DFT results

r2SCAN on HSE06 geometries predicts that substitutional osmium on the aluminum site (Os_{Al}) in corundum (aluminum(III) oxide) (charge +2, spin 3/2, about C3 symmetry, nucleus: Al with 6 O at 1.84 to 1.96 Å, 3.33 Å from the atom with the most spin, mean of 3 alike) has a quadrupole coupling eQVzz/h of ²⁷Al of -1.99 MHz and a net spin on the atom (in its Voronoi cell) of 0.006 electrons.
r2SCAN on HSE06 geometries predicts that substitutional zinc on the aluminum site (Zn_{Al}) in aluminium nitride (AlN) (charge 0, spin 1/2, about C3v symmetry, nucleus: Al with 4 N at 1.87 to 1.90 Å, 1.9 Å from the atom with the most spin, mean of 3 alike) has a quadrupole coupling eQVzz/h of ²⁷Al of 4.49 MHz and a net spin on the atom (in its Voronoi cell) of -0.003 electrons.